Within r²SCANh, double perovskite Ca2FeWO6 is found to have a volume of 11.7 Å³/atom.